Formula  Space group  Theory  Plasma frequency [eV]  Rms Fermi velocity [×10⁵ m/s]  Resistivity times mean free path [×10⁻¹⁶ Ω m²]  Lowest plasma frequency [eV]  Highest plasma frequency [eV]  Resistivity times mean free path along best axis [×10⁻¹⁶ Ω m²]
RuBa₃O₇  P4/mbm  DFT-r2SCAN  0.36  0.90  378  0.35  0.37  372
PuNp₆O₁₂  P1̄  r²SCAN+U  0.50  0.53  111  0.25  0.77  52.0
Sn₂Ba  P6₃/mmc  DFT-r2SCAN  1.02  3.83  195  0.83  1.10  170
OsHo₂B₆  Pbam  DFT-r2SCAN  1.64  3.95  77.3  1.16  1.87  63.5